First-principles data

| formula | case | functional | remark | result |
|---|---|---|---|---|
| wurtzite AlN | iron incorporated on the aluminum sublattice next to an aluminum vacancy defect, in the energetically most favorable arrangement on its migration route | PBEsol | a rival form or path lies close; the supercell may bias an open shell's anisotropy; not checked against measurements | lowest principal value of the force dipole tensor at defect charge q = -3, Fermi level at the top of the valence band (positive when it dilates the crystal) -12.0 eV; middle eigenvalue of the elastic dipole tensor, charge state -3, E$_{F}$ at the valence band maximum (positive for lattice expansion) 23.4 eV; P$_{max}$(q = -3, E$_{F}$ = E$_{VBM}$), largest eigenvalue of the elastic dipole tensor (positive = expansion) 23.7 eV |
| a-InGaZnO$_{4}$ | O atom (neighbours Ga at 1.89 Å (which has 4 O), Zn at 1.98 Å (4 O), Zn at 2.15 Å (5 O); H at 2.23 Å; 2.23 Å from the defect) with the most spin in its sphere at interstitial H (charge 0; as H on metal; nearest metals Zn at 1.7 Å, Ga at 2.2 Å, Zn at 2.8 Å, Ga at 2.8 Å and Ga at 3.0 Å) | r2SCAN | a learned potential made the glass; this form is never the stable one in HSE06 | s-orbital spin population in the atom's PAW sphere 0.007 electrons; p-orbital spin population in the atom's PAW sphere 0.228 electrons |